an O vacancy near the interface of amorphous Al2O3 on ZnO(11-20), 2.3 Å into the ZnO from interface 1, at a site bonded to 4 Zn by r2SCAN (remark: one site in one model; shallow levels aren't counted) -> stable charge with the Fermi level at the VBM of ZnO 2 e, stable charge with the Fermi level at the CBM of ZnO 0.00 e